Ni-Ir compound Ni6Ir7 [R-3m, no. 166] by DFT-r2SCAN => formation energy from the elements 0.42 eV/atom
NiAs-type ScTe by the Boltzmann equation for a metal (on r²SCAN's electron-phonon coupling, with PBEsol's spin-orbit correction) => electron MFP at 300 K (r²SCAN, incl. SOC correction if any) 4.8 nm, phonon-limited electrical resistivity at 300 K (r2SCAN, including any spin-orbit correction) 43.59 μΩ·cm, r2SCAN resistivity of a square wire of width 8 nm at 300 K, including any spin-orbit correction 38.3 μΩ·cm, electron mean free time in the Drude model at 300 K 11.5 fs, ρ_max/ρ_min over directions (r2SCAN, SOC-corrected where applicable) 2.16, r2SCAN electron-phonon resistivity at 300 K in the lowest-resistivity direction, including any SOC correction 27.99 μΩ·cm
Co-Zn-Ga compound Co4ZnGa11 [P2/m, no. 10] by DFT-r2SCAN => formation energy from the elements -0.19 eV/atom
stannite Cu2ZnSnS4 by an optimally tuned hybrid with spin-orbit coupling => calculated energy gap 1.26 eV
Cr-Ru compound Cr2Ru [Fd-3m, no. 227] by DFT-PBEsol => mean atomic volume 11.9 A^3/atom
olivine NaYGeO4 by DFT-r2SCAN => magnetic moment 0.00 μ_B/atom
Bi10Se3 (bismuth selenide) [R-3m, no. 166] by r²SCAN+D4 => calculated density 8.95 g/cm³, decomposition energy ΔEd (compound minus competing phases) 8 meV per atom, density of states at the Fermi energy 0.07 per eV per atom
alpha-Y2Si2O7 [P-1] by DFT-r2SCAN => frequency of the highest optical mode at q = 0 neglecting LO–TO splitting 1050 cm⁻¹, Raman shift of the strongest line from 120 to 400 cm⁻¹ 362 cm⁻¹, Raman efficiency of the most intense line between 120 and 400 cm⁻¹ 12.4 10⁻⁹ per cm and steradian, area of the dominant Raman band in the 120–400 cm⁻¹ window normalised to the whole-spectrum area 6 %, total Raman scattering efficiency in the 120–400 cm⁻¹ range (excluding LO modes) 82.3 10⁻⁹ per cm and steradian
SnS2 (tin sulfide) [P4_2/nmc, no. 137] by PBEsol, with HSE06's band energies => ρ_acoustic/ρ_total for holes, to the nearest 5% 10 %, hole transport lifetime τtr 4 fs, c-axis hole mobility (tetragonal, trigonal or hexagonal crystal) 2 cm2/V·s, full-matrix-element hole mobility along the axis where it is largest 6 cm2/V·s, thermopower magnitude at a hole density of 10¹⁸ cm⁻³ from the same model 690 μV K⁻¹, m*_DOS,h (HSE06 bands) 7.39 m_0
Na3Ag4Sb4 (sodium silver antimonide) [Immm, no. 71] by r²SCAN+rVV10 => magnetic moment 0.00 μ_B/atom
Y5Ir4Si10 (yttrium iridium silicide) [P4/mbm, no. 127] by DFT-r2SCAN => net transport spin polarization along the majority-spin direction 0.00 %, lowest Drude plasma frequency in any crystal direction 2.02 eV, maximum plasma frequency over all directions 4.07 eV, ρ0λ 25.3 10⁻¹⁶ Ω m², resistivity times electron mean free path along the axis where the product is smallest 13.3 10⁻¹⁶ Ω m², worst-axis ρλ product 45.8 10⁻¹⁶ Ω m²
Y-Zr-Rh compound Y2Zr2Rh [I4/mmm, no. 139] by DFT-r2SCAN => net transport spin polarization along the majority-spin direction 17 %, lowest Drude plasma frequency in any crystal direction 3.24 eV, maximum plasma frequency over all directions 3.59 eV, ρ0λ 13.5 10⁻¹⁶ Ω m², resistivity times electron mean free path along the axis where the product is smallest 12.9 10⁻¹⁶ Ω m², worst-axis ρλ product 15.0 10⁻¹⁶ Ω m²
Ni [Fm-3m, no. 225] by DFT-PBEsol => average phonon-limited current spin polarization 74 %, maximum current spin polarization in any direction (electron–phonon scattering only) 74 %, unsigned mean current spin polarisation with phonon scattering alone 74 %, intrinsic (phonon-limited) resistivity along the easy transport direction at 300 K 1.68 μΩ·cm
ordered Mg0.5Cd0.5O [R-3m, no. 166] by r²SCAN, without spin-orbit coupling, averaged at 300 K, over all directions => mean hole effective mass mh* 1.34 m_0
Zr3WN6 (zirconium tungsten nitride) [I2_13, no. 199] by DFT-r2SCAN => magnetic moment 0.00 μ_B/atom
W2Si [Fddd], (012) surface by r²SCAN+rVV10 => E_surf 3.14 J/m2
Ir-Ga-Al compound IrGa4Al [I4/mcm, no. 140] by Eliashberg theory (on r²SCAN's linear response, with PBEsol's spin-orbit correction) => linear specific heat coefficient γel (r2SCAN, incl. any SOC correction) 11.74 mJ/(mol K²), Tc (anisotropic Eliashberg, r2SCAN, any SOC correction included) 8.8 K, electron-phonon coupling strength from r²SCAN with any correction for spin-orbit interaction 0.99, isotropic Eliashberg Tc (r2SCAN, SOC-corrected where applicable) 8.5 K, relative spread of the superconducting gap over the Fermi surface (r2SCAN, with any SOC correction) 37 %, intrinsic London penetration depth from r²SCAN, with any correction for spin-orbit coupling 88 nm
Mn3Co3Ga2 [P-4m2] by DFT-r2SCAN => magnetic moment 0.76 μ_B/atom
Sr3TaAs3O [Pnma, no. 62] by an optimally tuned hybrid (PBE-based, with a spin-orbit correction) => calculated difference between the minimum direct gap and the fundamental gap with the optimally tuned hybrid functional 0.04 eV
Ga2Ti7O6 (gallium titanium oxide) [C2/m, no. 12], (111)-oriented surface by DFT-r2SCAN => E_vac − EF 3.66 eV
CsBiMo2O8 (cesium bismuth molybdenum oxide) [P2/c, no. 13], temperature: 600, bands: hse06, carriers: electrons, doping: 19 by r²SCAN's bands fitted to HSE06's (with spin-orbit coupling) => HSE06+SOC band gap of the bands used 3.25 eV
zincblende GaN [F-43m, no. 216] by Slack's formula on r²SCAN's elastic constants => Slack-model lattice thermal conductivity κL at 300 K 63.4 W m-1 K-1; vs experimental value: GaN (phase not stated): thermal conductivity 2.3 W/(cm K) (single crystal, 298 K, freestanding, 200 um thick, steady-state four-probe)
CdGa4As4S [Cm] by DFT-r2SCAN => formation energy from the elements -0.50 eV/atom
Cu2ZnB2O6 [P21/c] by Boltzmann equation in the hybrid HSE06 (remark: without scattering by spins) => maximum-to-minimum directional phonon thermal conductivity ratio at 300 K from HSE06 2.94, smallest eigenvalue of the HSE06 κl tensor at 300 K 1.28 W m-1 K-1
LiBaSb (lithium barium antimonide) [P6_3/mmc, no. 194] by r²SCAN+rVV10 => phononic thermal conductivity κph parallel to the crystallographic a axis at 300 K from the BTE at the r2SCAN level 3.89 W m-1 K-1, lattice contribution to the thermal conductivity along b at 300 K (Boltzmann transport, r2SCAN meta-GGA) 3.89 W m-1 K-1, lattice contribution to the c-axis thermal conductivity at 300 K from Boltzmann transport theory at the r2SCAN level 3.49 W m-1 K-1, r2SCAN BTE mean free path Λ50 at 50% thermal conductivity accumulation at 300 K 25.7 nm, r2SCAN-BTE orientationally averaged lattice thermal conductivity at 300 K in the isotopically pure limit 3.85 W m-1 K-1, four-phonon scattering rate of heat-carrying phonons normalized to their total rate at 300 K (Boltzmann equation, r2SCAN functional) 23.7 %
Ti-Sn compound TiSn2 [Fddd, no. 70] by DFT-r2SCAN => r2SCAN resistivity of a square wire of width 8 nm at 300 K 36.6 μΩ·cm
GeV2O7 [Pa-3, no. 205] by DFT-r2SCAN => calculated density 3.25 g/cm³, decomposition energy ΔEd (compound minus competing phases) 19 meV per atom, atomisation energy per atom 5.57 eV/atom
InAlSe3 (indium aluminum selenide) [P6_1, no. 169] by DFT-HSE06 => calculated Eg (direct) 2.72 eV
Sc3SiN [Cmcm, no. 63], (130)-oriented surface by DFT-r2SCAN => E_surf 1.29 J/m2
AlHf3N2 (aluminum hafnium nitride) [P6_3/mmc, no. 194], spin-orbit: if heavy by the Boltzmann equation for a metal (r²SCAN, scaled by Ziman's formula, with PBEsol's spin-orbit correction) => r2SCAN Ziman electron-phonon resistivity at 77 K, SOC-corrected where applicable 6.89 μΩ·cm
Cu2Te2Se [P-1] by DFT-r2SCAN => formation energy from the elements -0.01 eV/atom
Mg3HgTe4 [P-43m] by DFT-HSE06 => calculated Eg (direct) 1.97 eV, calculated electronic band gap Eg with SOC included 1.68 eV, calculated density 4.77 g/cm³, decomposition energy ΔEd (compound minus competing phases) 8 meV per atom